{"formula": "SiCl(CH3)3 + Si2H6 → SiHCl(CH3)2 + CH3SiH2SiH3 (gas-phase ligand exchange)", "xc": "PW6B95-D3(BJ)//ωB97X-D3(BJ)", "remark": "not checked against measurements", "enthalpic barrier at 298 K from infinitely separated reactants along the singlet reaction path [kJ mol⁻¹]": 263.7}
{"formula": "niobium monophosphide", "sg": "I41md", "case": "free-standing [110] nanowire (d = 0.42 nm), modeled as a periodic Nb2P2 cell of 4 atoms", "xc": "r²SCAN", "remark": "the relaxation wasn't fully converged; magnetic here, unlike the bulk, perhaps spuriously", "average change in bond distances from the unrelaxed bulk cut to the optimized geometry [%]": -4.7, "maximum wire width measured from nucleus to nucleus [angstrom]": 2.9}
{"formula": "aluminium nitride", "case": "substitutional As on the N site, charge +3, spin 1/2, about C1 symmetry, nucleus: Al with 4 N at 1.87 to 1.97 Å, 3.13 Å from the atom with the most spin", "xc": "HSE06", "remark": "the isotropic part lacks core polarization", "principal ²⁷Al hyperfine coupling of smallest magnitude [MHz]": 8.65, "principal ²⁷Al hyperfine coupling of second-largest magnitude [MHz]": 9.21, "principal ²⁷Al hyperfine coupling of largest magnitude [MHz]": 12.5}
{"formula": "Ga vacancy with added 2 H near the interface of amorphous SiO2 on amorphous InGaZnO4 (model 2)", "case": "at a depth of 2.4 Å in amorphous InGaZnO4 from interface 1", "xc": "HSE06", "remark": "one site in one model; the defect moves or rebonds away from this site; includes a wider rearrangement of the stack; not checked against measurements", "interstitial-H binding energy (positive if bound) relative to 2 separate H_i 5.0 Å into amorphous InGaZnO4, Fermi energy at the a-InGaZnO4 CBM [eV]": 2.49}